mBEEF run on Pb4MgSe3Te2 (R-3m) (remark: doubtful: it includes the strain energy of another functional's geometry) finished: formation energy = -0.6 eV per atom